We ran PBEsol ΔSCF on r2SCAN+rVV10 geometries on a surface Zr atom (bonded to 6 O and H; 0.9 Å below the adsorbate-free surface's top heavy atom) beside intact adsorbed SiHCl3 on bare m-ZrO₂(1̄11) surface (coverage 0.75 per nm²) (remark: its lab check passed, but had no case like this; its calibration, in a metal, may not carry over; at best metastable, as a reacted form is lower; less sure for a transition metal in a compound) and found that its Zr 3d5/2 core ionization energy (relative to the vacuum level of the surface with no adsorbate, calibrated using one experimental peak) is 186.13 eV.